Computed values

Crystal & Symmetry & System & Functional & Remark & Result & experiment \\
\hline
calcium metavanadate & C2/m & O-site C (site 3 of 3), sublattice concentration 1/18 & SCAN & doubtful: differences from other cells or methods may come from unequal k-meshes, smearings or other settings & largest spin moment on one atom 0.723 μB & - \\
CuO$_2$Br & - & slab model of the (11-20) surface, ~9 Å thick, indexed on the ordered crystal's axes & HSE06 & doubtful & work function 6.3 eV & - \\
BiAuAg$_2$Ca$_4$ & R-3m & - & PBEsol & - & bulk modulus 45 GPa & - \\
Sr$_{12}$SiGe$_3$O$_4$ & Pm & - & HSE06 & doubtful: it includes the strain energy of another functional's geometry & energy of mixing from Sr3SiO and Sr3GeO in the Pnma structure -0.008 meV/atom & - \\
Al$_3$Co$_2$ & R-3m & (10-11) surface plane, 9.4 Å thick film & HSE12 & doubtful: it includes the strain energy of another functional's geometry & surface energy 1.5 J/m2 & - \\
yttrium dialuminide & I4$_1$/amd & - & PBEsol & - & density of states within about 0.4 eV of the Fermi level 0.534 states/eV per atom & - \\
PtRh$_3$Y$_4$ & P4/mmm & Pt-site Pd, sublattice concentration 1/4 & PBEsol & - & density of states within about 0.4 eV of the Fermi level 0.493 states/eV per atom & - \\
CoFe$_7$ & I4/mmm & Fe-site Pt (site 1 of 3), sublattice concentration 1/28 & PBEsol & - & substitution energy -0.1 eV & - \\
magnesium orthosilicate & P-3m1 & Si-site Mn, sublattice concentration 1/6 & HSE06 & - & calculated widest gap near the Fermi level 3.122 eV; calculated gap between filled and empty levels 3.122 eV; net spin moment of the cell 3 μB; largest spin moment on one atom 2.555 μB & undoped Mg2SiO4 (forsterite, Pnma): band gap = 7.8 eV \\
TiMnPtAl & F-43m & Sc substituting for Ti, 1 in 8 & SevenNet-0 (machine-learned potential) & - & substitution energy 0.1 eV & - \\
GaZnRh$_4$Sc$_2$ & P4/mmm & neutral Sc-on-Ga antisite, 32-atom simulation cell, with respect to the elemental phases & PBEsol & - & formation energy 0.0 eV & - \\
Sn$_3$GaPt$_4$Ca$_2$ & P-4m2 & neutral Ca monovacancy, 30 atoms/cell & r2SCAN & - & density of states within about 0.4 eV of the Fermi level 0.489 states/eV per atom & - \\
TiSc$_2$B$_6$ & P6/mmm & (10-10) surface plane, 4.6 Å thick film & r2SCAN+D3(BJ)-ATM & - & density of states within about 0.2 eV of the Fermi level 0.331 states/eV per atom & - \\
CoTiGeSi & Pmn2$_1$ & - & PBEsol & - & formation energy -0.5 eV/atom & - \\
Pt$_2$TaSSe$_5$ & P3m1 & neutral native Ta interstitial, 36-atom simulation cell, with respect to the elemental phases & r2SCAN+D3(BJ) & - & formation energy 0.5 eV & - \\
GaNb$_4$Ge & P4/mcc & - & vdW-DF2 & - & density of states within about 0.4 eV of the Fermi level 0.717 states/eV per atom & - \\
Mn$_3$Ta$_2$Ge & R-3m & neutral Mn monovacancy, 24 atoms/cell & PBEsol & - & density of states within about 0.4 eV of the Fermi level 1.037 states/eV per atom; spin polarisation near the Fermi level 30.04 %; net spin moment of the cell 8.615 μB; largest spin moment on one atom 1.049 μB & - \\
AlIn$_2$NP$_2$ & Imm2 & (010) surface plane, 9.8 Å thick film & r2SCAN & - & electron affinity 4.3 eV & - \\
GaNa$_5$Ge$_2$ & P2$_1$/m & neutral Ga-on-Na antisite (12-fold site), 32 atoms/cell & r2SCAN & - & mean outward shift of the defect site's first shell of neighbours -0.152 Å; largest shift of a host atom 0.452 Å & - \\
SnIn$_2$Au$_4$Sb & I4/mmm & (100) surface plane, 14.0 Å thick film & HSE06 & - & work function 4.3 eV & - \\
Pb$_2$K$_2$O$_3$ & I2$_1$3 & Pb-site Ga, sublattice concentration 1/8 & PBEsol & - & calculated widest gap near the Fermi level 0.521 eV; calculated gap between filled and empty levels 0.000 eV & - \\
LuRbFr$_2$F$_6$ & Fm-3m & - & HISS & doubtful & hole mass (harmonic mean over directions) 2.919 m_e & - \\
V2Pd & P4/nmm & (100) surface, 4.4 Å film & PBEsol & - & work function 4.2 eV & - \\
Cu$_2$GeSSe$_2$ & Imm2 & (010) surface plane, 11.5 Å thick film & BLYP & doubtful: it includes the strain energy of another functional's geometry & surface energy 0.1 J/m2 & - \\
Mg2Pd5P2 & P4/mmm & Au substituting for Pd (14-fold site), 1 in 20 & HSE06 & - & density of states within about 0.4 eV of the Fermi level 0.176 states/eV per atom & - \\
In$_3$Ti$_4$Hf$_2$ & C2/m & - & r2SCAN+D3(BJ) & - & density of states within about 0.2 eV of the Fermi level 0.744 states/eV per atom & - \\
MnCs$_3$O$_3$ & P1 & Cs-site Rb (5-fold site), sublattice concentration 1/12 & r2SCAN+rVV10 & - & net spin moment of the cell 0.000 μB; largest spin moment on one atom 3.169 μB & - \\
AuSc$_3$O$_6$ & P-1 & (100) surface plane, 12.7 Å thick film & r2SCAN+D3(BJ) & - & ionization energy 5.9 eV & - \\
InScO$_3$ & R3 & neutral In monovacancy (site 2 of 2), 40-atom simulation cell, with respect to the elemental phases & HSE06 & - & formation energy 8.0 eV & - \\
SnIrMn$_2$Sc$_3$Ge$_2$ & Amm2 & - & TPSS & - & density of states within about 0.4 eV of the Fermi level 0.671 states/eV per atom; spin polarisation near the Fermi level -24.00 %; largest spin moment on one atom 3.275 μB & - \\
Al$_3$CuRu$_2$ & Cmmm & (010) surface plane, 18.7 Å thick film & MACE-MPA-0 (machine-learned potential) & - & surface energy 1.9 J/m2 & - \\
Zr$_2$Hf$_3$C$_2$N$_3$ & Cm & neutral Zr monovacancy (next to 6 N), 30-atom simulation cell, with respect to the elemental phases & PET-OMAD-S (machine-learned potential) & - & formation energy 4.1 eV & - \\